First-principles data

crystal; symmetry; system; functional; remark; result
Co5Ni3; Cmmm; +0.75% uniaxial strain along [100]; r²SCAN; -; "density of states within about 0.2 eV of the Fermi level 0.857 states/eV per atom; spin polarisation near the Fermi level -70.08 %; largest spin moment on one atom 1.935 μB; energy relative to the unstrained cell 0.092 meV/atom; uniaxial stress, positive in tension 0.519 GPa"
Nb₂VW; P4/mmm, tetragonal; -; AM05; -; "density of states within about 0.2 eV of the Fermi level 1.205 states/eV per atom; mean Fermi velocity 4.777 10⁵ m/s"
LaSe₄Sr₃; Cmmm, orthorhombic; -; r²SCAN+rVV10; -; density of states within about 0.2 eV of the Fermi level 0.289 states/eV per atom
Ba2ScBiN6; P4/mmm; +2.4% uniaxial strain along [110], other dimensions held; HSE; -; "density of states within about 0.2 eV of the Fermi level 0.819 states/eV per atom; energy relative to the unstrained cell 2.830 meV/atom; uniaxial stress, positive in tension 2.547 GPa"
AlCHf₄N₄; I4mm, tetragonal; -; r²SCAN; -; density of states within about 0.2 eV of the Fermi level 0.196 states/eV per atom
InPd; Cmcm, orthorhombic; -; r²SCAN; -; "density of states within about 0.2 eV of the Fermi level 0.330 states/eV per atom; shear modulus (Hill average) 18.43 GPa; Young's modulus (Hill average) 52.18 GPa; Poisson's ratio (Hill average) 0.416; longitudinal speed of sound in a polycrystal 3.762 km/s; transverse speed of sound in a polycrystal 1.428 km/s"
Sb₂TaTi₅; P4̄m2, tetragonal; uniaxial strain ∥ [001]: +2%; AM05; doubtful: the average over energy may be far from the value at the Fermi level itself, and can even change the other way; density of states within about 0.2 eV of the Fermi level 1.565 states/eV per atom
Ge₂NiY; Cmcm, orthorhombic; (010) in-plane biaxial strain of +3%; MS-B86bl; -; density of states within about 0.2 eV of the Fermi level 0.397 states/eV per atom
CrTa₂Zn; P4/mmm, tetragonal; -; WC; -; "density of states within about 0.2 eV of the Fermi level 0.453 states/eV per atom; mean Fermi velocity 2.839 10⁵ m/s"
AcCoO₆Ru; P312, trigonal; (101̄0) in-plane biaxial strain of -1%; r²SCAN; -; "density of states within about 0.2 eV of the Fermi level 0.381 states/eV per atom; spin polarisation near the Fermi level 99.99 %; largest spin moment on one atom 1.655 μB; energy relative to the unstrained cell 1.839 meV/atom; mean in-plane stress, positive in tension -2.070 GPa"
SbSc₄Te₄; C2/m, monoclinic; uniaxial strain ∥ [001]: -1%; GGA-PBEsol; -; "density of states within about 0.2 eV of the Fermi level 0.301 states/eV per atom; energy relative to the unstrained cell 0.507 meV/atom; uniaxial stress, positive in tension -0.630 GPa"
Nb5Se2; I4/mmm; on the lattice of Nb5Te2; DFT-LDA; -; density of states within about 0.2 eV of the Fermi level 0.897 states/eV per atom
Al₄CoGe₂Sc₂; I4/mmm, tetragonal; (100) in-plane biaxial strain of -3.6%, no out-of-plane cell relaxation; r²SCAN; -; "density of states within about 0.2 eV of the Fermi level 0.240 states/eV per atom; mean in-plane stress, positive in tension -11.66 GPa"
Ni₂Te; Cmcm, orthorhombic; in the unit cell of Ni₂Se; optB88-vdW; -; density of states within about 0.2 eV of the Fermi level 0.961 states/eV per atom
Hg₃Pt₂Y₃; P6̄2m, hexagonal; -; WC; -; density of states within about 0.2 eV of the Fermi level 0.629 states/eV per atom
trigonal BaSi2; P-3m1; +0.75% biaxial strain in the (11-20) plane; DFT-LDA; -; "density of states within about 0.2 eV of the Fermi level 0.325 states/eV per atom; mean Fermi velocity 5.627 10⁵ m/s"
WTiSi2; Pmn21; -3.6% biaxial strain in the (010) plane, other dimensions held; GGA-PBEsol; -; "density of states within about 0.2 eV of the Fermi level 0.564 states/eV per atom; energy relative to the unstrained cell 59.23 meV/atom; mean in-plane stress, positive in tension -19.73 GPa"
hexagonal Sb₂Te; P3̄m1, trigonal; uniaxial strain ∥ [112̄0]: -3%; r²SCAN+D3(BJ); -; "density of states within about 0.2 eV of the Fermi level 0.080 states/eV per atom; energy relative to the unstrained cell 4.780 meV/atom; uniaxial stress, positive in tension -1.596 GPa"
AuFe₄Mo; F4̄3m, cubic; (001) in-plane biaxial strain of +2%; GGA-PBEsol; doubtful; "density of states within about 0.2 eV of the Fermi level 0.808 states/eV per atom; spin polarisation near the Fermi level -8.24 %; largest spin moment on one atom 1.806 μB; energy relative to the unstrained cell 9.983 meV/atom; mean in-plane stress, positive in tension 6.593 GPa"
AlLi₂; Cmcm, orthorhombic; in the unit cell of Ti₂Al; r²SCAN; doubtful: a control may not isolate what it is meant to, or may not be quite as described; density of states within about 0.2 eV of the Fermi level 0.338 states/eV per atom
Pd7Ge; Fm-3m; +2.4% biaxial strain in the (001) plane, other dimensions held; GGA-PBEsol; -; "density of states within about 0.2 eV of the Fermi level 1.364 states/eV per atom; energy relative to the unstrained cell 19.03 meV/atom; mean in-plane stress, positive in tension 8.587 GPa"
AlCr₇; I4/mmm, tetragonal; -; SOGGA; -; density of states within about 0.2 eV of the Fermi level 0.755 states/eV per atom
LaIrGa5; P4/mmm; on the lattice of LaCoGa5; DFT-LDA; -; density of states within about 0.2 eV of the Fermi level 0.299 states/eV per atom
Al₂Cu₂Hf₂IrPt; P4̄m2, tetragonal; -; LDA (VWN); -; density of states within about 0.2 eV of the Fermi level 0.504 states/eV per atom